crystal; space group; method; cell volume per atom [Å^3/atom]
Cu2Mg3(AsO4)4; P1, triclinic; r²SCAN+U; 12.3